Mo substituting for Nb (site 1 of 3) in Nb3V2C2N3 [P3m1] (1 in 12) was studied in BEEF-vdW (remark: doubtful: it includes the strain energy of another functional's geometry), where its substitution energy equals 0.24 eV.
Within r²SCAN, Os on the Fe site (13-fold site) in hexagonal Fe2Si [No. 189] (1 in 18) is found to have a substitution energy of 0.23 eV.
Within PET-OMat-S (machine-learned potential), Se on the Te site in trigonal RuSc6Te2 [No. 157] (1 in 6) is found to have a substitution energy of -0.39 eV.
Within SOGGA, Ca substituting for Ba in Ba2CdWO6 [I4/m] (1 in 6) (remark: doubtful: it includes the strain energy of another functional's geometry) is found to have a substitution energy of 0.59 eV.
Within MACE-MPA-0 (machine-learned potential), Pd substituting for Ni in MgNiSn2 [Cmmm] (1 in 9) is found to have a substitution energy of -0.84 eV.
As substituting for Se (site 1 of 2) in SrCa5Se6 [C2/m] (1 in 18) was studied in GGA-PBEsol, where its substitution energy equals 2.99 eV.
Within r2SCAN+rVV10, Sc substituting for Mo in TiMoS2Te2 [P-6m2] (1 in 4) is found to have a substitution energy of -1.66 eV.
Zn on the Ni site in orthorhombic NiPd2Co [No. 65] (1 in 8) was studied in PET-OMat-S (machine-learned potential), where its substitution energy equals -0.97 eV.
Within PET-MAD-S 1.6 (machine-learned potential), Sb on the Ta site (site 2 of 2) in triclinic W3Ta2S8Se2 [No. 1] (1 in 4) (remark: doubtful: it includes the strain energy of another functional's geometry) is found to have a substitution energy of 4.78 eV.
Within GGA-PBEsol, Bi on the Zn site in orthorhombic ZnSr2S3 [No. 62] (1 in 8) is found to have a substitution energy of 3.45 eV.
Sc on the Ti site in cubic Ir7Ti4Si6 [No. 229] (1 in 8) was studied in r²SCAN, where its substitution energy equals -1.21 eV.
Within r2SCAN+SOC, In substituting for Ge (site 2 of 3) in La2PdAu3Ge4 [P-4m2] (1 in 16) (remark: doubtful: it includes the strain energy of another functional's geometry) is found to have a substitution energy of -0.19 eV.
Zr on the Hf site in orthorhombic PtHfSi [No. 62] (1 in 8) was studied in GGA-PBEsol, where its substitution energy equals -0.23 eV.
Within MACE-MPA-0 (machine-learned potential), Se on the Cu site in 3R β-CuCNS [No. 160] (1 in 16) is found to have a substitution energy of 2.24 eV.
Cl substituting for S in In6Se5S [P3m1] (1 in 4) was studied in LDA (remark: doubtful: it includes the strain energy of another functional's geometry), where its substitution energy equals 0.49 eV.
Vanadium on the Ge site in cubic Co7Ti4Ge6 [No. 229] (1 in 12) was studied in r²SCAN, where its substitution energy equals 1.03 eV.
Within r²SCAN, Fe on the Al site in monoclinic AlLaCa2N [No. 10] (1 in 6) is found to have a substitution energy of 2.18 eV.
Within r2SCAN+SOC, Sb on the Nb site in tetragonal NbTiCN [No. 109] (1 in 8) (remark: doubtful: it includes the strain energy of another functional's geometry) is found to have a substitution energy of 6.52 eV.
Cd on the Mg site (next to 7 Ag, 4 Mg and 3 Pd) in trigonal Ag3Pd2Mg4 [No. 164] (1 in 16) was studied in GGA-PBEsol, where its substitution energy equals 0.32 eV.
Mn on the Co site (12-fold site) in tetragonal Co9YSi2 [No. 141] (1 in 18) was studied in PET-OMat-S (machine-learned potential), where its substitution energy equals -0.26 eV.
Within GGA-PBEsol, Si on the In site (site 4 of 5) in trigonal GaIn5Te4Se2 [No. 156] (1 in 15) is found to have a substitution energy of 0.96 eV.
Within GGA-PBEsol, In substituting for Sn (site 3 of 3) in Sn4S4Se3Te [Cm] (1 in 8) is found to have a substitution energy of 0.23 eV.
Sn on the Ga site (site 6 of 6) in monoclinic Ga3PAsSb [No. 6] (1 in 12) was studied in r²SCAN (remark: doubtful), where its substitution energy equals 1.47 eV.
Within HSE, As on the Si site in cubic AlCo2Si [No. 225] (1 in 8) (remark: doubtful: it includes the strain energy of another functional's geometry) is found to have a substitution energy of 1.25 eV.